Calculations on a (0 0 1) slab of TiHf$_2$CN$_2$ (space group I4/mmm, tetragonal) (t$_{film}$ = 20.6 Å) with PBE yield a mean NN distance of 2.200 Å, a slab thickness between the outermost nuclei of 18.28 Å and a shortest nearest-neighbor distance of 2.120 Å.
With PBE+D3(BJ), we obtain for a freestanding sheet of Mo$_2$TiWTe$_8$ (space group Pm, monoclinic) (number of layers: 2) a mean NN distance of 2.734 Å, a geometric thickness (center to center of the outermost atoms) of 23.81 Å and a mean layer spacing of 13.15 Å.
With PBEsol, we obtain for the (101̄0) facet of rhombohedral ScInF₆ (space group R3̄, #148) (8.1 Å thick) a mean NN distance of 1.950 Å and a shortest nearest-neighbor distance of 1.807 Å.
With PBE+D3(BJ), we obtain for a sheet of Bi3SbTe6 (space group Cm) (1 layer) a mean NN distance of 3.056 Å, a geometric thickness (center to center of the outermost atoms) of 7.562 Å, an a-axis lattice constant of 4.317 Å and a lattice constant b of 7.493 Å.
Calculations on a (0 0 1) slab of Pt2Mo-type Ni$_2$V (space group Immm, orthorhombic) (t$_{film}$ = 11.3 Å) with PBEsol yield a mean NN distance of 2.473 Å, a slab thickness between the outermost nuclei of 9.903 Å and a shortest nearest-neighbor distance of 2.470 Å.
Calculations on a (0 1 0) slab of iron arsenic sulfide (FeAsS) (space group P2$_1$/c, monoclinic) (t$_{film}$ = 8.4 Å) with PBEsol (remark: doubtful) yield a mean NN distance of 2.180 Å, a slab thickness between the outermost nuclei of 7.144 Å and a shortest nearest-neighbor distance of 2.076 Å.
Calculations on a (1 1 0) slab of TaTiO$_4$ (space group I4$_1$md, tetragonal) (t$_{film}$ = 4.8 Å) with PBE yield a mean NN distance of 1.895 Å, a slab thickness between the outermost nuclei of 4.524 Å and a shortest nearest-neighbor distance of 1.868 Å.
With PBEsol, we obtain for a (1 0 0) slab of MnLaAs (space group P4/nmm, tetragonal) (t$_{film}$ = 8.0 Å) a mean NN distance of 2.521 Å, a slab thickness between the outermost nuclei of 6.237 Å and a shortest nearest-neighbor distance of 2.346 Å.
Calculations on the (10-10) surface of Mn3Ir (space group P63/mmc) (13.4 Å film) with PBE (remark: doubtful) yield a mean NN distance of 2.420 Å, a slab thickness between the outermost nuclei of 11.81 Å and a shortest nearest-neighbor distance of 2.335 Å.
With PBE, we obtain for the (110) surface of GeSiO4 (space group C2221) (5.1 Å film) a mean NN distance of 1.668 Å, a slab thickness between the outermost nuclei of 2.387 Å and a shortest nearest-neighbor distance of 1.634 Å.
With PBEsol, we obtain for the (10-10) surface of Al2NP (space group R-3m) (4.5 Å film) a mean NN distance of 2.056 Å, a slab thickness between the outermost nuclei of 5.084 Å and a shortest nearest-neighbor distance of 1.815 Å.
With PBE+D3(BJ), we obtain for a freestanding sheet of 3R-molybdenum disulphide (number of layers: 2) a mean NN distance of 2.400 Å, a geometric thickness (center to center of the outermost atoms) of 9.156 Å and a mean layer spacing of 6.024 Å.
Calculations on a (1 1 0) slab of CoVSi (space group F$\bar{4}$3m, cubic) (t$_{film}$ = 11.5 Å) with PBE yield a mean NN distance of 2.294 Å, a slab thickness between the outermost nuclei of 9.494 Å and a shortest nearest-neighbor distance of 2.250 Å.
With PBE, we obtain for a (11$\bar{2}$0) slab of ordered AlP$_{0.2}$As$_{0.8}$ (space group R3m, rhombohedral) (t$_{film}$ = 6.0 Å) a mean NN distance of 2.432 Å, a slab thickness between the outermost nuclei of 4.524 Å and a shortest nearest-neighbor distance of 2.334 Å.
Calculations on a sheet of ScVTe10 (space group Amm2) (1 layer) with PBE+D3(BJ) yield a mean NN distance of 2.831 Å, a geometric thickness (center to center of the outermost atoms) of 5.189 Å, an a-axis lattice constant of 3.857 Å and a lattice constant b of 13.51 Å.
Calculations on a freestanding sheet of ordered GeS$_{0.5}$Se$_{0.5}$ (space group P2$_1$/m, monoclinic) (1-layer) with rVV10 yield a mean NN distance of 2.503 Å, a geometric thickness (center to center of the outermost atoms) of 2.674 Å, an a-axis lattice constant of 3.886 Å and a lattice constant b of 8.703 Å.